Calculated properties

Si: silicon with 1 C, 1 O and 1 H added, in charge state −1, structure 9a03c3
functional: PBEsol
ΔE vs. initial structure: -2.34 eV